Simulation summary

| formula | system | theory | remark | result |
|---|---|---|---|---|
| electron-attachment-induced fragmentation of vapor-phase RuCl2Br into RuCl2⁻ and neutral Br | - | ωB97M-V//ωB97X-D3(BJ) | not checked against measurements | thermochemical threshold energy at 0 K -1.00 eV |
| amorphous mixed oxide of indium, gallium and zinc in the atomic proportions 2:1:1 | 11 O atoms (those within 4 Å of the defect) at an O vacancy (charge 0; the missing O was bonded to 1 In and 2 Ga; nearest metals Ga at 1.6 Å, Ga at 1.6 Å, In at 2.1 Å, Zn at 3.2 Å and In at 3.2 Å) | r²SCAN | not checked against measurements; a learned potential made the glass | mean initial-state O 1s binding-energy shift (relative to the same atoms without the defect) 0.01 eV |